Within r²SCAN, K4Zn2SnGe [Amm2] is found to have an electron effective mass m$_{n}$* (density of states) of 1.1 m0, a N$_{c}$ at room temperature of 2.7e+19 cm^-3, a CB1–CB2 separation of 0.49 eV, a hole mass of 1.0 m0, a m$_{h}$* (DOS) of 1.1 m0 and an effective density of states for holes at room temperature of 2.9e+19 cm^-3.